DFT results

Task: estimate the r²SCAN + T-matrix and Boltzmann transport result for Sb_{Zn} in zinc oxide ZnO (charge state +2, 1 unpaired electron, free-carrier scattering neglected, defect concentration 1×10²⁰ cm⁻³, directionally averaged) (remark: this method missed its lab check on dopants that give free carriers; leaves out scattering by the defect's spin or reorientation).
Answer: phonon thermal conductivity at 300 K with the defect's mass mismatch but unchanged force constants 39.9 W m-1 K-1

Q: What does r²SCAN + T-matrix and Boltzmann transport give for Ti on C's site in 3C-SiC [F-43m] (charge +1, 1 unpaired electron, Ti relaxed off the site, like an interstitial beside a vacancy, no free-carrier scattering, 1e20 defects/cm³) (remark: this method missed its lab check on dopants that give free carriers; the defect's scattering is probably a little low; leaves out scattering by the defect's spin or reorientation; may not be converged in the phonon mesh)?
A: The κph at 300 K for a 20 nm phonon-boundary scattering length is 24.7 W m-1 K-1, the κph at 300 K for a 100 nm phonon-boundary scattering length is 46.1 W m-1 K-1 and the κph at 300 K for a 1000 nm phonon-boundary scattering length is 74.7 W m-1 K-1.

Q: What does PBEsol (partly with r²SCAN force constants) + T-matrix and Boltzmann transport give for Sr on Si's site in β-Si3N4 [P63/m] (charge -2, Sr relaxed off the site, like an interstitial beside a vacancy, no free-carrier scattering, averaged over directions) (remark: the same calculation in r2SCAN missed its lab check on dopants that give free carriers; the defect's scattering is probably a little low; this method makes the pure crystal's conductivity far too high)?
A: The 300 K lattice thermal conductivity at a defect density of 1E17 cm-3 is 162 W m-1 K-1, the phonon thermal conductivity at 300 K and a defect density of 1 × 10¹⁸ cm⁻³ is 155 W m-1 K-1, the lattice thermal conductivity κl (300 K, 1e19 defects/cm³) is 121 W m-1 K-1 and the lattice heat conductivity for 1 × 10²⁰ defects per cubic centimetre at 300 K is 52.7 W m-1 K-1.

Q: What does r²SCAN + T-matrix and Boltzmann transport give for Ga_{Sn} in rutile SnO₂ [P4₂/mnm, #136] (q = +1, without phonon-carrier scattering, orientational average) (remark: this method missed its lab check on dopants that give free carriers; the defect's scattering is probably a little low)?
A: The 300 K lattice thermal conductivity at a defect density of 1E17 cm-3 is 47.1 W m-1 K-1, the phonon thermal conductivity at 300 K and a defect density of 1 × 10¹⁸ cm⁻³ is 46.8 W m-1 K-1, the lattice thermal conductivity κl (300 K, 1e19 defects/cm³) is 44.2 W m-1 K-1, the lattice heat conductivity for 1 × 10²⁰ defects per cubic centimetre at 300 K is 31.4 W m-1 K-1 and the phonon heat conductivity for 1 × 10²¹ defects per cubic centimeter at 300 K is 13.4 W m-1 K-1.

Task: estimate the r²SCAN + T-matrix and Boltzmann transport result for Pb on Zn's site in ZnInGaO4 [R3m] (ordered model, charge +2, no free-carrier scattering, 1e20 defects/cm³) (remark: this method missed its lab check on dopants that give free carriers; the defect's scattering is probably a little low; the real, disordered material conducts heat much less well).
Answer: κL (⊥ c, 300 K) 18.2 W m-1 K-1 and κph(300 K) along c 12.8 W m-1 K-1

Task: estimate the PBEsol (partly with r²SCAN force constants) + T-matrix and Boltzmann transport result for Ir_{Ge} in Ge (-1 charge state, 1 × 10²⁰ defects per cm³, excluding phonon scattering by free carriers) (remark: the same calculation in r2SCAN missed its lab check on dopants that give free carriers; rough, as its electronic state depends on the k-points; the host's gap nearly or wholly closes in this functional; the force constants are rough; sensitive to a small gap between the defect's levels).
Answer: phonon thermal conductivity at 300 K with the defect's mass mismatch but unchanged force constants 34.4 W m-1 K-1 and lattice thermal conductivity at 300 K with defect scattering from force-constant changes only 18.7 W m-1 K-1

Q: What does HSE06 (partly with r²SCAN force constants) + T-matrix and Boltzmann transport give for Naᵢ in magnesium oxide MgO (defects of charge +1, ignoring scattering from mobile carriers) (remark: the same calculation in r2SCAN missed its lab check on dopants that give free carriers; the defect's scattering is probably a little low; may not be converged in the phonon mesh)?
A: The 300 K lattice thermal conductivity at a defect density of 1E17 cm-3 is 54.8 W m-1 K-1, the phonon thermal conductivity at 300 K and a defect density of 1 × 10¹⁸ cm⁻³ is 54.1 W m-1 K-1, the lattice thermal conductivity κl (300 K, 1e19 defects/cm³) is 49.9 W m-1 K-1, the lattice heat conductivity for 1 × 10²⁰ defects per cubic centimetre at 300 K is 34.9 W m-1 K-1 and the phonon heat conductivity for 1 × 10²¹ defects per cubic centimeter at 300 K is 15.6 W m-1 K-1.

Task: estimate the PBEsol (partly with r²SCAN force constants) + T-matrix and Boltzmann transport result for Cr_{Ga} in beta-Ga₂O₃ (Ga octahedral site, q=+1, 2 unpaired spins, no phonon scattering by free carriers, 1E20 cm-3, average over directions) (remark: the same calculation in r2SCAN missed its lab check on dopants that give free carriers; the defect's scattering is probably a little low; leaves out scattering by the defect's spin or reorientation; the change in the bonds probably reaches beyond the atoms calculated; sensitive to a small gap between the defect's levels).
Answer: lattice thermal conductivity at 300 K with defect scattering from force-constant changes only 15.3 W m-1 K-1